AlLu2O6Sc (space group C2/m), +3% [010] uniaxial strain, lateral dimensions fixed; r²SCAN+D3(BJ)-ATM; calculated band gap: 4.42 eV
BiIn3O7 (space group Cmcm); HSE06; calculated band gap: 1.16 eV
Ag3Bi2KRb2 (space group R-3m); r²SCAN50; calculated band gap: 3.36 eV
C8H10N2 (space group P21/c); HISS; calculated band gap: 8.41 eV
Al2S2Se3 (space group Cm); HSE06+D3(BJ); calculated band gap: 1.85 eV
ordered Sn1.5Si1.5N4 (space group C2), uniaxial strain ε = +1.5% along [001]; GW (G0W0@r²SCAN); calculated band gap: 2.87 eV
Mo3Pd2 (space group I4/mmm); HSE03; calculated band gap: 0.00 eV
Fe2Mn3Ni2 (space group Imm2), pressure: 20 GPa; HSE06; calculated band gap: 0.00 eV
CuGaHg2Te4 (space group I-4); HSE06; calculated band gap: 0.56 eV
S (space group C2/c), pressure: 8 GPa; r²SCAN+D3(BJ); calculated band gap: 1.76 eV; vs experiment: S (orthorhombic, Fddd) at ambient pressure: band gap 2.6 eV
ordered Mg0.25Cd0.25Hg0.5S (space group Pmm2), in the MgCdHg2Se4 lattice; B3LYP; calculated band gap: 1.57 eV
CFe2SnW (space group P4/mmm), (001)-plane biaxial strain: +1%; PBEsol+DMFT; calculated band gap: 0.00 eV